Simulation summary

crystal	space group	case	functional	remark	enthalpy of formation [eV/atom]	experiment
tetragonal AuAlZn	P4/nmm	(3,3) superlattice	DFT-r2SCAN	-	-0.32	-
orthorhombic FeNi5	Cmmm	-	DFT-PBEsol	-	-0.06	-
tetragonal Ni2Al3	I4/mmm	-	LAK	doubtful: it includes the strain energy of another functional's geometry	-0.49	Ni2Al3 (δ, P-3m1): formation enthalpy = -283 kJ/mol (298 K)
AlB2-type YSi2	-	-	DFT-HSE06	-	-0.54	-
tetragonal ordered ScIr2Sn0.5Ge0.5	P4/nmm	(2,2) superlattice	DFT-r2SCAN	-	-0.73	-
tetragonal Ir4CoPtNi2	P-4m2	(2,2) superlattice	r2SCAN+rVV10	-	0.06	-
tetragonal Ta2Ti2WRu3	P4mm	(2,2) superlattice	DFT-r2SCAN	-	-0.50	-
Ba2Cu2BiAs	P-6m2	1 + 1 superlattice	rev-vdW-DF2	doubtful: it includes the strain energy of another functional's geometry	-0.67	-
monoclinic CoPdSi2	P21	-	DFT (LDA)	doubtful: it includes the strain energy of another functional's geometry	-0.51	-
orthorhombic BeMgCdSSe2	Pmn21	(2,2) superlattice	DFT-PBEsol	-	-0.84	-
rhombohedral Nb2Ta2Co6AgIr	R3m	(2,2) superlattice	r2SCAN+rVV10	doubtful: it includes the strain energy of another functional's geometry	-0.04	-
hexagonal Cu2SnSb	P-6m2	-	DFT-PBEsol	-	-0.05	-